First-principles data

α-cristobalite SiO2(101) with 4.9 single silanols per nm², reaction O-InEt2* + NH3 → O-InEt(NH2)* + C2H6 (co-reactant's ligand exchange; following O-H* + InEt3 → O-InEt2* + C2H6; the grafted In is bonded to one O and one OH of the surface), 1.63 nm² cell; r2SCAN+rVV10 (remark: charges from the smooth valence density); transition-state Bader charge of the reacting oxygen atom -1.49 e; transition-state Bader charge of the reacting indium atom 1.57 e; transition-state Bader charge of the reacting carbon atom -0.30 e; transition-state Bader charge of the reacting nitrogen atom -1.37 e